First-principles data

| Formula | Symmetry | Method | K_0 [GPa] |
|---|---|---|---|
| ClF7H4Na4 | Cm | PET-MAD-S 1.6+D3(BJ) (machine-learned potential) | 32 |
| MgO4Se | I-4 | DFT-r2SCAN | 12 |
| AsLa4N3 | Pm-3m | MACE-MPA-0 (machine-learned potential) | 96 |
| In3Li2NaNb3Rh3 | Imm2 | SevenNet-l3i5 (machine-learned potential) | 158 |
| PdSb2Ti5 | I4/mcm | DFT-PBEsol | 136 |
| Ti3W2Zn | P4/mmm | PET-OMat-S (machine-learned potential) | 139 |
| Nb3Ru2Ta | Amm2 | DFT-r2SCAN | 232 |
| Al2BiO8Sb | Cmmm | MACE-MPA-0 (machine-learned potential) | 188 |